{"compound": "amorphous InGaZnO4 of low density (4.75 g/cm³)", "system": "In atom (bonded to 5 O at 2.02 to 2.22 Å), defect-free, quenched sample 7", "method": "HSE06 on r2SCAN geometries", "remark": "such values missed their lab check, which had only other elements; a learned potential made the glass", "C_Q(¹¹⁵In) [MHz]": -225}